Within r2SCAN+rVV10, CsTaAsPO8 (#8) (remark: doubtful: the cell and its end members may not have kept one structure) is found to have an excess enthalpy over a mechanical mixture of C2/m CsTaP2O8 and C2/m CsTaAs2O8 of 4.073 meV atom⁻¹.